Simulation summary

[RPBE//r2SCAN+rVV10] H-Si(100) surface (2×1, 1 H on each dimer atom), etch step (*Si)2(*SiH)Si(OH) + H2O(g) + NH3(g) → (*Si)(*SiH)Si(OH)2 + *SiH + NH3(g) (H2O breaking the Si-Si back bond, with NH3 as the proton's relay), 1.18 nm² cell (remark: not checked against measurements): co-adsorption energy of both molecules before reaction (negative if bound) = -0.28 eV, reaction energy (from the separated reactants to the separated products) = 0.16 eV, reaction energy (from the separated reactants to the adsorbed products, before desorption) = 0.06 eV, desorption energy of the gaseous product = 0.10 eV
[r2SCAN+rVV10] α-cristobalite SiO2(101) at a single-silanol coverage of 4.9 groups/nm², etch step (*O)3SiF + HCl(g) + H2O(g) → (*O)2SiClF + *OH + H2O(g) (HCl breaking the Si-O back bond, with H2O as the proton's relay), 1.63 nm² cell (remark: not checked against measurements): co-adsorption energy of both molecules before reaction (negative if bound) = -0.90 eV, reaction energy (from the separated reactants to the separated products) = 0.81 eV, reaction energy (from the separated reactants to the separated products, at the best site found) = 0.08 eV, reaction energy (from the separated reactants to the adsorbed products, before desorption) = 0.20 eV